Calculated properties

r2SCAN+rVV10 predicts that the (131) facet of yttrium bismuth selenide Y6Bi5Se (C2/m) (Y6Bi5Se-terminated, with Y6Bi5Se beneath) has a surface energy of 0.7 J/m².
r2SCAN predicts that the (101) facet of zinc titanium oxide Zn2TiO4 (Imma) (terminated by half a plane of Zn, with Zn and 4 O beneath) has a surface energy of 1.1 J/m².
r2SCAN+U gives CoSO4(110) surface (Cmcm) (O-terminated, with S and 2 O beneath) a surface energy of 0.8 J/m².
r2SCAN+rVV10 gives Ba3AsN(100) surface (C2/m) (BaAs-terminated, with 2 Ba beneath) a surface energy of 0.5 J/m².